{"compound": "monoclinic SSr3Te2", "space_group": "C2/m", "method": "r2SCAN", "lattice parameter a [angstrom]": 7.921, "length of lattice vector b [angstrom]": 4.575, "unit-cell edge length c [angstrom]": 11.28, "ρ [g cm⁻³]": 4.469, "mean NN distance [angstrom]": 3.211, "average distance d_avg from S to the 6 nearest atoms [angstrom]": 3.115}